First-principles data

amorphous WO3 with 4.1 OH per nm² (a model of tungsten's native oxide) versus methylated amorphous SiO2 (a model of SiOCH), with 2.8 Si-CH3 and 1.4 OH per nm², initial uptake of bis(ethylcyclopentadienyl)ruthenium after the inhibitor trimethoxy(propyl)silane (100 Pa; a layer with a one-molecule gap in each cell wherever it stays), precursor at 10 Pa / transition-state theory on optB88-vdW//r2SCAN+rVV10 (no better than guessing on published processes) (remark: r2SCAN+rVV10 missed its lab check on sticking probabilities; first steps on ideal surfaces, not a film's selectivity; one patch of a glass that a learned potential made; the slab may have a lower form; this approach missed its lab check on selectivity; uptake on SiOCH may be too high; uptake on oxidised W is rough) / orders of magnitude in uptake-rate ratio, oxidized W over SiOCH, at 250 °C 8.6 / orders of magnitude in uptake-rate ratio, oxidized W over SiOCH, at 350 °C 7.3